First-principles data

Ga2At3 [I41/amd], -0.75% biaxial strain in the (110) plane; HSE06; cell volume per atom 37.4 Å³/atom
Ni2AuSn [Cmcm, orthorhombic]; HISS; calculated bandgap energy 0.00 eV
Be2Cd2Se3Te [Pm, monoclinic]; GW (G0W0 from r²SCAN); calculated minimum direct band gap 1.812 eV
Ti2ZrS4Se2 [P3m1]; v2-sregTM; near-Fermi-level density of states (DOS, window half-width ≈ 0.2 eV) 0.134 states/eV per atom
15R-ZnS, +3.6% uniaxial deformation along [11-20], cell otherwise fixed; HSE06; calculated minimum direct band gap 3.228 eV; vs expt.: unstrained ZnS (sphalerite, F-43m): band gap = 3.54 eV (298 K)
Mg3Te2S [Cm]; rVV10; cell volume per atom 30.2 Å³/atom
In2Al2PAs3 [P3m1, trigonal], -2.4% biaxial strain parallel to (10-10); HSE06; cell volume per atom 24.1 Å³/atom
HgCdSTe [R3m, rhombohedral]; GGA-PBEsol; bulk modulus K 48 GPa
YScGaN3 [P3m1, trigonal]; r²SCAN; cell volume per atom 11.8 Å³/atom
SrCuIrGe2 [I-4m2, tetragonal]; GGA-PBEsol (remark: without LO-TO splitting); maximum zone-center phonon frequency (no LO-TO splitting) 231 cm-1
TiAl3-type VPd3, under biaxial strain of +2% in the (001) plane, other dimensions fixed; optB88-vdW; near-Fermi-level density of states (DOS, window half-width ≈ 0.2 eV) 0.893 states/eV per atom; average vF 2.801 10⁵ m/s; spin polarization ratio near the Fermi energy 42.54 %; max. atomic spin moment ms 0.760 Bohr magnetons
ordered ZnS0.8Se0.2 [I-4, tetragonal]; GGA-PBEsol; C13 62.24 GPa; C33 103.2 GPa; C44 46.47 GPa; Poisson's ratio from the Hill-averaged bulk and shear moduli 0.308; longitudinal wave speed cL in a polycrystal 5.186 km s⁻¹; transverse elastic wave velocity in the polycrystal 2.733 km s⁻¹